Computed values

rhombohedral InBAs2 (space group R3m)
functional: DFT-LDA
lattice parameter a: 3.771 Å
c-axis length: 19.44 Å
calculated density: 5.731 g/cc
mean nearest-neighbour distance: 2.208 Å
shortest interatomic distance: 2.032 Å

orthorhombic Sn2SbS2I3 (space group Cmc2_1), free-standing 2D crystal, layer count 1
functional: DFT-LDA
VBM depth below vacuum: 5.5 eV

Nb2Te3S, free-standing 2D crystal
functional: DFT-LDA
D(E) averaged from about 0.4 eV below to about 0.4 eV above E_F: 0.733 states/eV per atom

monoclinic Mg2Cd2HgSe5 (space group C2)
functional: r2SCAN+D3(BJ)-ATM
calculated bandgap: 1.5 eV

tetragonal Ni2Cu3 (space group I4/mmm), (1 1 0) face, thickness t = 5.3 Å
functional: DFT (PBEsol)
surface energy σ: 2.2 J m-2

HfNbSnS6 (space group P3m1), Ta substituting for Hf, 1 in 4
functional: DFT-LDA
D(E) averaged from about 0.4 eV below to about 0.4 eV above E_F: 0.310 states/eV per atom

trigonal Cu2AsBr (space group P3m1), (11-20) face, thickness t = 7.1 Å
functional: DFT (PBEsol)
mean nearest-neighbour distance: 2.309 Å
extent of the slab's atomic coordinates along the surface normal: 6.268 Å
shortest interatomic distance: 2.266 Å

trigonal In2PAs (space group P3m1), (11-20) face, thickness t = 8.4 Å
functional: HSE06@PBE
VBM depth below vacuum: 5.6 eV

tetragonal Mg2PtAg (space group P4/mmm), (1 1 0) face, thickness t = 8.8 Å
functional: DFT (PBE)
vacuum work function: 4.0 eV

trigonal SnHfNb2S8 (space group P3m1), neutral S vacancy (site 8 of 8), 48-atom supercell, elemental reference states
functional: DFT-LDA
remark: doubtful: it includes the strain energy of another functional's geometry
E_form: 1.8 eV

orthorhombic TiOCl (space group Pmmn)
functional: MACE-MPA-0 (machine-learned potential)
remark: doubtful: it includes the strain energy of another functional's geometry
E_f: -2.4 eV/atom
expt.: formation enthalpy -761.5 kJ/mol (FeOCl type, 298 K)

Mn3Si (space group Fm-3m), neutral Mn vacancy (next to 4 Mn and 4 Si), 32-atom cell
functional: DFT (PBEsol)
remark: doubtful
D(E) averaged from about 0.4 eV below to about 0.4 eV above E_F: 0.854 states/eV per atom
spin polarization near the Fermi level: 73.72 %
M_tot per cell: 7.161 Bohr magnetons
maximum local spin moment: 2.290 Bohr magnetons

trigonal Zn3SSeTe (space group P3m1), (11-20) face, thickness t = 6.1 Å
functional: PET-OMAD-S+D3(BJ) (machine-learned potential)
surface energy σ: 0.6 J m-2

PbS, neutral S vacancy in a sheet, cell size N_atoms = 36
functional: HSEsol
calculated width of the largest electronic gap close to E_F: 1.108 eV
calculated E_LUMO − E_HOMO: 1.108 eV

monoclinic Hg3Zn2SeTe4 (space group Cm), neutral Zn vacancy (next to 3 Se and 1 Te), 30-atom supercell, elemental reference states
functional: DFT (PBEsol)
E_form: 1.6 eV

trigonal TiSi3O8 (space group P3m1)
functional: DFT (PBEsol)
average volume per atom: 19 Å³ per atom